crystal & symmetry & case & theory & remark & result \\
\hline
GaZn$_3$Cu (010) & Cmcm & 11.5 Å film & r2SCAN+rVV10 & doubtful & density of states within about 0.2 eV of the Fermi level 0.308 states/eV per atom \\
CuGe$_2$As$_3$ & Cm & - & DFT-LDA & - & density of states within about 0.4 eV of the Fermi level 0.129 states/eV per atom \\
SnRuCa (100) & P4/nmm & 11.3 Å film & DFT-LDA & - & work function 3.83 eV \\
MnPtPd2 & P4/mmm & neutral Pt vacancy, 32-atom cell & r²SCAN & - & density of states within about 0.4 eV of the Fermi level 0.722 states/eV per atom; spin polarisation near the Fermi level -7.84 %; net spin moment of the cell 38.34 μB; largest spin moment on one atom 4.104 μB \\
HgCd$_2$BeTe$_4$ & Pmm2 & neutral Hg antisite on the Te site (next to 2 Cd and 2 Hg), 32-atom cell & r²SCAN & - & mean outward shift of the defect site's first shell of neighbours -0.053 Å; largest shift of a host atom 0.850 Å \\
Al$_7$GaP$_3$As$_5$ & Pm & neutral Al-site vacancy (site 6 of 7), 32-atom cell, from the pure elements & GGA-PBEsol & - & formation energy 4.39 eV \\
SnGe4Si & P1 & neutral Sn vacancy (next to 4 Ge), 24-atom cell & r²SCAN & - & density of states within about 0.4 eV of the Fermi level 0.149 states/eV per atom \\
Ru$_2$V$_5$ (100) & C2/m & 13.9 Å film & r2SCAN+SOC & doubtful: it includes the strain energy of another functional's geometry & surface energy 3.37 J/m2 \\
GaCuZr & P$\bar{6}$m2 & - & GGA-PBEsol & - & density of states within about 0.4 eV of the Fermi level 0.484 states/eV per atom \\
NaSi$_3$Ge$_3$ & Cmc2$_1$ & - & MACE-MPA-0 (machine-learned potential) & doubtful: it relaxed to a cell whose proportions differ from the given one's by over 8% & volume 20.7 Å³/atom \\
Co$_{12}$W$_2$TaTi & Amm2 & neutral W-site vacancy (site 1 of 2), 32-atom cell & r²SCAN & - & density of states within about 0.4 eV of the Fermi level 0.675 states/eV per atom; spin polarisation near the Fermi level -74.30 %; net spin moment of the cell 18.62 μB; largest spin moment on one atom 1.428 μB \\
Zn$_3$Cd$_2$S$_2$Te$_3$ (11$\bar{2}$0) & R3m & 8.4 Å film & vdW-DF-cx & - & ionization energy 5.43 eV \\